Computed values

gas-phase dissociative electron attachment e⁻ + SnCl3(hfac) → SnCl3⁻ + hfac, hfac: hexafluoroacetylacetonato
functional: r2SCAN-D4//ωB97X-D3(BJ)
remark: not checked against measurements
0 K thermochemical limit for the reaction: -1.04 eV

m-zirconium dioxide, Co(Zr) defect, charge -2, spin 3/2, about C1 symmetry, nucleus: Co with 6 O at 2.06 to 2.32 Å, part of the defect and with the most spin
functional: DD-PBE0 on HSE06 geometries
remark: not checked against measurements
quadrupolar coupling constant CQ of ⁵⁹Co: 63.7 MHz

amorphous SiO2 of ordinary density, built by bond switching, one HF molecule
functional: transition-state theory on r2SCAN on r2SCAN+rVV10 geometries
remark: not checked against measurements; the glass is a bond-switching model; uncertain by an order of magnitude or more; a real film may be far more permeable
log10 of the permeability coefficient in mol/(m·s·Pa) at infinite dilution and 200 °C, median over 5 simulation cells: -16.3
log10 of the permeability coefficient in mol/(m·s·Pa) at infinite dilution and 400 °C, median over 5 simulation cells: -15.9
log10 of the permeability coefficient in mol/(m·s·Pa) at infinite dilution and 900 °C, median over 5 simulation cells: -15.4

F⁻ attack on Si(OH)3-CH2Si(OH)3 (a cluster representing SiC or SiCO) with Si–C cleavage in water, 3 further explicit waters, etchant at 1 mol/L, associative path
functional: r2SCAN-D4/SMD//B3LYP-D4
remark: this method missed its lab check
Gibbs free energy barrier at 25 °C (largest rise from the reactants or any preceding minimum): 117.1 kJ/mol
log10 of the pseudo-first-order Eyring rate constant per bond in s⁻¹ at 25 °C and 1 mol/L etchant: -7.7

bare (100)-oriented TiN surface, one impact of a neutral 15 eV Ar atom, incident along the normal, aimed at a point 0.1 Å from the highest atom, which is N, on a line that passes 0.10 Å from N at the top and 0.10 Å from Ti 2.2 Å below the top, slab at 0 K, depths below the host's highest atom, negative above it
functional: r2SCAN molecular dynamics
remark: one trajectory, not a mean
kinetic energy carried by the projectile 67.3 fs into the trajectory: 4.18 eV
kinetic energy carried by the projectile 81.2 fs into the trajectory: 4.67 eV
kinetic energy carried by the projectile 93.8 fs into the trajectory: 4.78 eV
kinetic energy carried by the projectile 107.2 fs into the trajectory: 4.84 eV
kinetic energy carried by the projectile 120.3 fs into the trajectory: 4.86 eV

NH2/H-terminated GaN(10-10) (one NH2 per surface Ga, one H per surface N), reaction N-H* + SiH3(NiPr2) → N-SiH3* + HNiPr2 (first ligand exchange), 0.99 nm² cell
functional: r2SCAN+rVV10
remark: not checked against measurements
energy change on reactant adsorption (adsorbed minus separated): -0.63 eV
E(separated products) − E(separated reactants): -0.19 eV
final-state energy with the by-product desorbed, referenced to the isolated reactants (best site found): -0.36 eV
energy of reaction with all products still adsorbed, relative to the isolated reactants: -0.47 eV
energy of desorption of the volatile reaction product: 0.28 eV

antiparallel bilayer of GaSe-type AlSe on HfSe2 in AbC CbbC stacking, sites lettered from the bottom, anions in capitals, strained to a common lattice
functional: rev-vdW-DF2
remark: not checked against measurements; sensitive to the choice of valence shells
energy relative to AbC AccA stacking: 73.06 meV per unit cell
interlayer separation measured between the facing planes of atoms: 3.730 Å

TaN (space group P-62m), ε-phase structure, in tension along [10-10], other stresses relaxed
functional: RPBE
Cauchy stress at 15% tensile strain: 41.9 GPa
Cauchy stress at 17.5% tensile strain: 44.6 GPa
Cauchy stress at 20% tensile strain: 45.7 GPa
Cauchy stress at 22.5% tensile strain: 44.6 GPa

amorphous oxide with a metal composition of In:Ga:Zn = 4:1:1, Ga atom (neighbours O at 1.80, 1.83 and 1.90 Å; H at 1.69 Å; nearest metal Zn at 2.87 Å; 1.6 Å from the defect) at an O vacancy holding one H (charge +1; as H on metal; the missing O was bonded to 2 In, 1 Ga and 1 Zn; nearest metals Ga at 1.6 Å, Zn at 2.1 Å, In at 2.4 Å, In at 2.5 Å and Ga at 3.2 Å)
functional: r2SCAN
remark: not checked against measurements; a learned potential made the glass; without the cell's charged background, about 0.2 eV higher per unit of positive charge; with the core hole its sign may differ
Ga 1s XPS binding energy shift (initial-state approximation) referenced to the mean of all Ga sites in the defect-free film: 0.24 eV
initial-state Ga 1s core-level binding energy shift relative to the same atom in the defect-free structure: 0.31 eV

CF2 on hydroxylated α-Al2O3 (0001) with 5.1 on-top OH and 5.1 bridging OH groups per nm², coverage 0.73 per nm², reacted: CHF2 (with H from the surface, on O)
functional: RPBE-D3//r2SCAN+rVV10
remark: not checked against measurements; other products may be lower
adsorption energy with surface reaction, referenced to the gas-phase molecule (exothermic negative): -2.82 eV

amorphous oxide with a metal composition of In:Ga:Zn = 1:3:6, O atom (bonded to 2 Ga and 1 Zn; 3.05 Å from the defect) at an O vacancy (charge 0; the missing O was bonded to 1 Ga and 3 Zn; nearest metals Ga at 1.4 Å, Zn at 1.7 Å, Zn at 1.8 Å, Zn at 2.5 Å and Zn at 3.5 Å)
functional: LAK on r2SCAN geometries
remark: such values missed their lab check; a learned potential made the glass
nuclear quadrupole coupling constant C_Q of ¹⁷O: 3.81 MHz

reaction Ru(PhEt)(chd)* → Ru(chd)* + PhEt* on Ru(10-15) precovered with 11.8 H per nm², 1.69 nm² cell, PhEt: ethylbenzene, chd: 1,3-cyclohexadiene
functional: harmonic transition-state theory on rev-vdW-DF2
remark: this method missed its lab check on clean surfaces' barriers; the barrier may be too high, as the path starts above the reactants' lowest state; any barrier to entering the layer is left out; may be too fast, as any rise to the separated fragments isn't counted
log10 of the unblocked reaction probability per gas-surface encounter at 300 °C (no blocking by the layer): 0.0